First-principles data

HSE06+rVV10 on r2SCAN+rVV10 geometries gives Ca adatom on free-standing 1L 1H-MoTe2 with one top-face Te atom exchanged for O (binding site reached from above, in-plane periodic sheet, 63 atoms per cell excluding the adatom) a highest filled level relative to the vacuum (on the atom's side) of -4.29 eV and a lowest empty level relative to the vacuum (on the atom's side) of -3.30 eV. HSE06+rVV10 on r2SCAN+rVV10 geometries gives one Sb atom on free-standing monolayer 1H-MoTe2 with one Mo vacancy (where it lands, in a periodic sheet of 62 atoms) a highest filled level relative to the vacuum (on the atom's side) of -4.99 eV and a lowest empty level relative to the vacuum (on the atom's side) of -4.18 eV. r2SCAN+rVV10 predicts that Hf adatom on free-standing 1L 1H-WSe2 with one top-face Se atom exchanged for O (binding site reached from above, in-plane periodic sheet, 81 atoms per cell excluding the adatom) has a highest filled level relative to the vacuum (on the atom's side) of -4.03 eV and a lowest empty level relative to the vacuum (on the atom's side) of -3.71 eV. HSE06+rVV10 on r2SCAN+rVV10 geometries predicts that single calcium adatom on suspended monolayer MoSe2 (1H polytype) without defects (adsorption site, 81-atom periodic sheet) (remark: the spin state depends on the k-mesh) has a highest filled level relative to the vacuum (on the atom's side) of -3.73 eV and a lowest empty level relative to the vacuum (on the atom's side) of -3.45 eV. HSE06+rVV10 on r2SCAN+rVV10 geometries predicts that one Cd atom on free-standing monolayer 1H-WSe2 with a vacancy of one W and all its six Se neighbours (where it lands, in a periodic sheet of 74 atoms) has a highest filled level relative to the vacuum (on the atom's side) of -5.50 eV and a lowest empty level relative to the vacuum (on the atom's side) of -5.07 eV. r2SCAN+rVV10 predicts that lone strontium atom on a free-standing one-layer 1T-PtS2 membrane with two S vacancies, one in each face and as near each other as possible (adsorption site, 46-atom periodic sheet) has a highest filled level relative to the vacuum (on the atom's side) of -4.92 eV and a lowest empty level relative to the vacuum (on the atom's side) of -4.28 eV. HSE06+rVV10 on r2SCAN+rVV10 geometries predicts that K adatom on free-standing 1H-MoSe2 monolayer with a MoSe_3 vacancy cut from the upper face, one Mo removed with three of its Se neighbours (binding site reached from above, in-plane periodic sheet, 77 atoms per cell excluding the adatom) has a highest filled level relative to the vacuum (on the atom's side) of -4.93 eV and a lowest empty level relative to the vacuum (on the atom's side) of -3.91 eV. r2SCAN+rVV10 predicts that single Ta atom on free-standing ML 1H-MoSe2 with a pair of nearest-neighbour vacant Se columns (adsorption site, 77-atom periodic sheet) has a highest filled level relative to the vacuum (on the atom's side) of -5.17 eV and a lowest empty level relative to the vacuum (on the atom's side) of -4.69 eV.